First-principles data

## Ta3N5 in Cmcm, F on N's site, on the 8f site with 3 Ta neighbours at a mean 2.01 Å
HSE results
minimum F–Ta interatomic distance in charge state +2: 2.16 angstrom
Δr(F) from the lattice site, q = +2: 0.06 angstrom

## B-O5Ta2, oxygen-site fluorine (F_{O}), on the 8f site with 2 Ta neighbours at a mean 1.92 Å
HSE results
minimum F–Ta interatomic distance in charge state +1: 2.01 angstrom
Δr(F) from the lattice site, q = +1: 0.07 angstrom
minimum F–Ta interatomic distance in charge state 0: 2.05 angstrom
Δr(F) from the lattice site, q = 0: 0.09 angstrom